Computed values

- cobalt metal in Fm-3m, No. 225, Sn impurity on the (111) surface, substitutional Sn in the topmost Co layer at the base of a close-packed step (type B, triangular microfacet), Sn–Sn spacing 7.3 Å along the step, unreconstructed vicinal (332) with 11.3 Å terraces: PBEsol magnetic moment of Sn 0.1 μB